DFT results

Q: What does HSE06 give for Sn replacing Bi in Bi3 Lu1 O6 (R-3, No. 148)?
A: The (1-/1+) charge transition level above the VBM is 2.44 eV and the (1-/1+) charge transition level below the CBM is 1.02 eV.

Task: estimate the HSE06 result for Ge on Al's site in LiAlGe (F-43m).
Answer: (0/1+) charge transition level above the VBM 0.40 eV and (0/1+) charge transition level below the CBM 0.01 eV